Computed values

## reaction of aqueous HfF4(H2O)4 with F⁻ to form HfF5(H2O)2⁻ and 2 H2O
PBE0-D3(BJ)/SMD//B3LYP-D4 with no outer waters results
remark: the same calculation in ωB97M-V/SMD missed its lab check; the method's mean absolute error on like measurements is 10.0 log units
log10 of the association constant at 25 °C: 21.0

## the aqueous equilibrium [Fe(C2H3O2)(H2O)5]⁺ + C2H3O2⁻ ⇌ [Fe(C2H3O2)2(H2O)4] + H2O, ligand, in any protonation state: acetate
r2SCAN-D4/SMD//B3LYP-D4 with no outer waters results
remark: the same calculation in ωB97M-V/SMD missed its lab check; the method's mean absolute error on like measurements is 10.1 log units
log10 of the association constant at 25 °C: 6.4

## complexation reaction [CeF2(H2O)6]⁺ + F⁻ → [CeF3(H2O)4] + 2 H2O in water
LC-ωPBE-D3(BJ)/SMD//B3LYP-D4 with no outer waters results
remark: the same calculation in ωB97M-V/SMD missed its lab check; the method's mean absolute error on like measurements is 10.4 log units
log10 of the association constant at 25 °C: 13.0

## Au(CH2N5)(H2O)(aq) + CH2N5⁻ = Au(CH2N5)2⁻ + H2O, ligand, in any protonation state: 5-aminotetrazolate
r2SCAN-D4/SMD//B3LYP-D4 with no outer waters results
remark: the same calculation in ωB97M-V/SMD missed its lab check; the method's mean absolute error on like measurements is 10.1 log units
log10 of the association constant at 25 °C: 13.7

## the aqueous equilibrium [Cr(H2O)6]³⁺ + C10H12N2O8⁴⁻ ⇌ [Cr(C10H12N2O8)]⁻ + 6 H2O, ligand, in any protonation state: ethylenediaminetetraacetate
LC-ωPBE-D3(BJ)/SMD//B3LYP-D4 with no outer waters results
remark: the same calculation in ωB97M-V/SMD missed its lab check; the method's mean absolute error on like measurements is 10.4 log units
log10 of the association constant at 25 °C: 74.9

## the aqueous equilibrium [Ge(H2O)4]²⁺ + H3SiO4⁻ ⇌ [Ge(H3SiO4)(H2O)2]⁺ + 2 H2O, ligand, in any protonation state: silicate
r2SCAN-D4/SMD//B3LYP-D4 with 12 explicit outer waters results
remark: the same calculation in ωB97M-V/SMD missed its lab check; the method's mean absolute error on like measurements is 2.9 log units; a structure keeps a stray imaginary mode
log10 of the association constant at 25 °C: 8.0

## the aqueous equilibrium [Ce(H2O)8]³⁺ + CH3O3S⁻ ⇌ [Ce(CH3O3S)(H2O)8]²⁺, ligand, in any protonation state: methanesulfonate
ωB97M-V/SMD//B3LYP-D4 with no outer waters results
remark: this method missed its lab check; the method's mean absolute error on like measurements is 9.3 log units
log10 of the association constant at 25 °C: 1.7
standard molar Gibbs energy of reaction at 25 °C: -9.9 kJ mol⁻¹

## reaction of [Cr(H2PO4)(H2O)5]²⁺ with H2PO4⁻ in water to give [Cr(H2PO4)2(H2O)4]⁺ and H2O, ligand, in any protonation state: phosphate
PBE0-D3(BJ)/SMD//B3LYP-D4 with 12 explicit outer waters results
remark: the same calculation in ωB97M-V/SMD missed its lab check; the method's mean absolute error on like measurements is 3.3 log units
log10 of the association constant at 25 °C: 2.5

## aqueous-phase conversion of [Ir(H2O)6]³⁺ to [Ir(C2H8N2)(H2O)4]³⁺ by uptake of neutral C2H8N2 and loss of 2 H2O, ligand, in any protonation state: ethylenediamine
DLPNO-CCSD(T)/CBS//B3LYP-D4 plus ωB97M-V/SMD solvation with no outer waters results
remark: the same calculation in ωB97M-V/SMD missed its lab check; the method's mean absolute error on like measurements is 9.5 log units
log10 of the association constant at 25 °C: 37.6

## aqueous-phase complex formation step [GeF(H2O)2]⁺ + F⁻ ⇄ [GeF2(H2O)] + H2O
DLPNO-CCSD(T)/CBS//B3LYP-D4 plus ωB97M-V/SMD solvation with no outer waters results
remark: the same calculation in ωB97M-V/SMD missed its lab check; the method's mean absolute error on like measurements is 9.5 log units
log10 of the association constant at 25 °C: 25.5

## displacement of 2 H2O from [Ga(C5H7O2)(H2O)4]²⁺(aq) by C5H7O2⁻(aq) to form [Ga(C5H7O2)2(H2O)2]⁺(aq), ligand, in any protonation state: acetylacetonate
LC-ωPBE-D3(BJ)/SMD//B3LYP-D4 with no outer waters results
remark: the same calculation in ωB97M-V/SMD missed its lab check; the method's mean absolute error on like measurements is 10.4 log units
log10 of the association constant at 25 °C: 21.1

## replacement of H2O in [SnCl2(H2O)] by Cl⁻ to form [SnCl3]⁻ in aqueous solution
ωB97M-V/SMD//B3LYP-D4 with 12 explicit outer waters plus a DLPNO-CCSD(T) correction found without them results
remark: the same calculation in ωB97M-V/SMD missed its lab check; the method's mean absolute error on like measurements is 2.3 log units
log10 of the association constant at 25 °C: 0.7

## reaction [Ga(NH2OH)2(H2O)4]³⁺ + NH2OH ⇌ [Ga(NH2OH)3(H2O)3]³⁺ + H2O in aqueous solution, ligand, in any protonation state: hydroxylamine
ωB97M-V/C-PCM//B3LYP-D4 with no outer waters results
remark: the same calculation in ωB97M-V/SMD missed its lab check
log10 of the association constant at 25 °C: 6.1

## the aqueous equilibrium [In(H2O)6]³⁺ + CN⁻ ⇌ [In(CN)(H2O)5]²⁺ + H2O, ligand, in any protonation state: cyanide
PBE0-D3(BJ)/SMD//B3LYP-D4 with no outer waters results
remark: the same calculation in ωB97M-V/SMD missed its lab check; the method's mean absolute error on like measurements is 10.0 log units
log10 of the association constant at 25 °C: 16.9

## the aqueous equilibrium [Ni(C2H8N2)2(H2O)2]²⁺ + C2H8N2 ⇌ [Ni(C2H8N2)3]²⁺ + 2 H2O, ligand, in any protonation state: ethylenediamine
LC-ωPBE-D3(BJ)/SMD//B3LYP-D4 with no outer waters results
remark: the same calculation in ωB97M-V/SMD missed its lab check; the method's mean absolute error on like measurements is 10.4 log units
log10 of the association constant at 25 °C: 11.8

## aqueous ligand exchange [InBr(H2O)5]²⁺ + Br⁻ → [InBr2(H2O)4]⁺ + H2O
PBE0-D3(BJ)/SMD//B3LYP-D4 with 12 explicit outer waters results
remark: the same calculation in ωB97M-V/SMD missed its lab check; the method's mean absolute error on like measurements is 3.3 log units
log10 of the association constant at 25 °C: 2.5